Compound & Space group & Case & Method & Largest principal value of the r2SCAN+U BTE lattice thermal conductivity tensor at 300 K [W/(m K)] & Smallest eigenvalue of the κ_lat tensor (r2SCAN+U, T = 300 K) [W/(m K)] & Maximum-to-minimum directional phonon thermal conductivity ratio at 300 K from r²SCAN+U & Average lattice thermal conductivity of the isotopically pure crystal at 300 K (BTE, r2SCAN+U) [W/(m K)] & Mean relative phonon linewidth at 300 K (r2SCAN+U) [%] & Relative weight of four-phonon processes in the scattering of heat-conducting phonons at 300 K (r2SCAN+U Boltzmann transport) [%] \\
\hline
RaBaNi₂O₆ & No. 187 & temperature: 300 & r2SCAN+U & 42.38 & 1.91 & 22.2 & 16.47 & 1.7 & 16 \\